crystal & symmetry & system & theory & remark & result \\
\hline
one S atom on free-standing graphene with a divacancy whose 4 rim atoms are replaced by N & - & - & HSE06-D3(BJ) on r2SCAN+rVV10 geometries & barely checked against measurements & binding energy (at its deepest site, against the free atom, positive if bound) 1.79 eV; energy relative to an adatom on the pristine sheet (at its deepest site) -1.26 eV \\
GaAs (F-43m) with 6.25% of the Ga atoms replaced by Hg (1.4×10²¹ cm⁻³) & - & neutral dopants in a periodic supercell, undoped r2SCAN lattice parameters & r2SCAN meta-GGA & the same calculation in HSE06 missed its lab check & change from spin-orbit coupling in the optical effective mass (undoped host with as many holes in rigid bands) 17 % \\
reaction HfCpNCl2* → HfCpNCl* + Cl* on Hf/N-terminated HfN(100) & - & - & harmonic transition-state theory on r2SCAN+rVV10//rev-vdW-DF2 & the same calculation in rev-vdW-DF2 missed its lab check on barriers & log10 of the forward rate constant in s⁻¹ (200 °C) 11.4; log10 of the forward rate constant in s⁻¹ (300 °C) 11.6; log10 of the forward rate constant in s⁻¹ (400 °C) 11.7; log10 of the backward rate constant in s⁻¹ (300 °C, per site at unit coverages) 8.5 \\
a shorted capacitor of polar (Pca21) HfO2 (111) between Ru(0001) electrodes & - & 6 cation planes thick, hcp Ru strained to fit the film, abrupt single-domain model, polarization counted from cubic fluorite, with 1/2 O removed and 1/2 F added for each outermost cation at its top interface, polarized toward the top interface & PBEsol with a finer k-mesh on r2SCAN+rVV10 geometries & not checked against measurements; includes any change in the interface's reconstruction & energy change from the stoichiometric interface (relative to O2 and F2 at 0 K, uncorrected) -0.05 eV per O replaced \\
bare Ge(100) in the p(2×2) buckled-dimer reconstruction & - & Cl atom (bonded to Zr, and to Ge of the surface) of intact adsorbed ZrCl4, adsorption density 0.78 nm⁻² & HSE06 ΔSCF on r2SCAN+rVV10 geometries & not checked against measurements & core-level Cl 2p3/2 binding-energy shift (relative to Cl bonded to Zr in gaseous ZrCl4) -2.03 eV \\
the reaction RuCl4(g) + 7/6 Al(CH3)3(g) → RuAl(s) + 1/6 AlCl3(g) + 7/2 CH3Cl(g) & - & - & rev-vdW-DF2 & this method missed its lab check, putting depositions too far uphill & electronic reaction energy -3.06 eV; reaction free energy with each gas at 1 bar (200 °C) -3.50 eV; reaction free energy with each gas at 1 bar (300 °C) -3.60 eV; reaction free energy with each gas at 1 bar (400 °C) -3.70 eV \\
non-crystalline In-Zn oxide of metal composition In:Zn = 1:3 & - & O atom (bonded to 4 Zn; 2.88 Å from the defect) at interstitial H (charge -1; as a hydroxyl; nearest metals Zn at 2.3 Å, Zn at 2.5 Å, Zn at 2.7 Å, In at 2.7 Å and In at 2.7 Å) & LAK on r2SCAN geometries & such values missed their lab check; a learned potential made the glass; it may ionize in a larger cell; metals trap two of the electrons, and in HSE06 such forms are almost never as stable as charge +1 & quadrupole coupling C_Q of ¹⁷O 2.33 MHz \\
4H-silicon carbide & - & carbon-magnesium pair (CSi–MgSi), first defect on the hexagonal (h) and second on the cubic (k) Si site, net magnetic moment 3 μB when the charge is +1 and 2 μB when it is 0 & DD-r2SCAN & the spin is unsure; such values missed their lab check & relaxation energy (charge +1, from the geometry of charge 0) 0.32 eV; Huang Rhys factor (charge +1, from the geometry of charge 0) 5.1; effective phonon energy (charge +1, along the +1/0 configuration coordinate) 53 meV; relaxation energy (charge 0, from the geometry of charge +1) 0.35 eV; Huang Rhys factor (charge 0, from the geometry of charge +1) 5.2; effective phonon energy (charge 0, along the +1/0 configuration coordinate) 59 meV \\
IrF* dissociation to Ir* and F* on Ir(111) at a preadsorbed Si coverage of 16.5 nm⁻² & - & A = 1.03 nm² & rev-vdW-DF2 & this method missed its lab check on clean surfaces' barriers; the surface itself rearranges; the layer rearranges into a lower form than its reference; the layer has a lower arrangement that the search missed; counts from the reactant's rearranged layer; the top may be too high, as its layer is in a higher form than the reactant's; the layer is metastable & activation barrier from the adsorbed reactant 0.31 eV \\
α-cristobalite SiO$_2$(101) surface with 4.9 single silanol groups per nm² & - & Se atom (in C3H9ClSbSeSi; bonded to Si and Sb; accepting an H bond from O) of the adsorbed product of the step O-SbCl2* + Se(SiMe3)2 → O-SbCl(Se(SiMe3))* + SiMe3Cl (earlier: SbCl3 binds at O-H and loses Cl as HCl), adsorption density 0.61 nm⁻² & PBEsol ΔSCF on r2SCAN+rVV10 geometries & not checked against measurements; the product may have lower forms; less sure, as electrons probably drifted into a level that the hole pulls down & core-level Se 3d5/2 binding-energy shift (relative to Se bonded to 2 Si in gaseous Se(SiMe3)2) 0.03 eV \\
amorphous In-Zn oxide (In:Zn = 2:1) & - & 96 O atoms, defect-free, quenched sample 6 & LAK on r2SCAN geometries & such values missed their lab check; a learned potential made the glass & mean size of the quadrupole coupling C_Q of ¹⁷O (over all) 2.75 MHz; mean size of the quadrupole coupling C_Q of ¹⁷O (over the 20 bonded to 3 metals) 4.15 MHz; mean size of the quadrupole coupling C_Q of ¹⁷O (over the 75 bonded to 4 metals) 2.39 MHz \\
alpha-Al2O3 & R-3c & Ge on Al's site next to La on Al's site, in its lowest form at each charge & r2SCAN meta-GGA & not checked against measurements & relaxation volume (charge -1, Fermi level at the valence band top) 29.2 Å³; relaxation volume (charge -1, Fermi level at the conduction band bottom) 21.2 Å³; slope of the formation energy with tensile biaxial strain in the (001) plane (charge -1, Fermi level at the valence band top) -1081 meV/%; slope of the formation energy with tensile strain under uniaxial stress along [100] (charge -1, Fermi level at the valence band top, minimum over orientations) -407 meV/%; slope of the formation energy with tensile strain under uniaxial stress along [100] (charge -1, Fermi level at the valence band top, maximum over orientations) -350 meV/% \\
the reaction CH3OH* → CH3O* + H* on Rh(100) & - & - & harmonic transition-state theory on optB88-vdW//rev-vdW-DF2 & the same calculation in rev-vdW-DF2 missed its lab check on barriers & log10 of the forward rate constant in s⁻¹ (200 °C) 8.8; log10 of the forward rate constant in s⁻¹ (300 °C) 9.5; log10 of the forward rate constant in s⁻¹ (400 °C) 9.9; log10 of the backward rate constant in s⁻¹ (300 °C, per site at unit coverages) 5.9; log10 of the reaction probability per collision from the gas (300 °C) -0.6 \\
silicon carbodiimide nitride & No. 41 & hafnium substituting for silicon (HfSi), Δμ_Hf = -4.51 eV, Δμ_Si = -2.98 eV, relative to the elemental phases & r2SCAN with HSE06 band edges & the host itself is unstable; the chemical potentials are unsure; not converged with the cell's size; not checked against measurements & formation energy with Fermi level at valence band top (charge 0) 1.31 eV; formation energy with Fermi level at valence band top (charge -1) 6.25 eV; formation energy with Fermi level at valence band top (charge -2) 10.76 eV; formation energy with Fermi level in mid gap 1.31 eV \\
gaseous BMe3(SMe2) & - & name: (dimethyl sulfide)trimethylboron & binary-encounter-Bethe (BEB) theory on Hartree-Fock orbitals with an ωB97M-V threshold & not checked against measurements & total electron-impact ionization cross section at 70 eV 20.4 Å²; total electron-impact ionization cross section at 100 eV 19.7 Å²; total electron-impact ionization cross section at 200 eV 15.3 Å²; total electron-impact ionization cross section at 500 eV 8.84 Å²; total electron-impact ionization cross section at 1000 eV 5.32 Å² \\
gaseous Cu(O2CH)2 & - & name: bis(formato)copper & binary-encounter-Bethe (BEB) theory on G0W0 levels//ωB97X-D3(BJ) & not checked against measurements & peak total electron-impact ionization cross section 12.9 Å²; electron energy at the peak of the ionization cross section 104 eV \\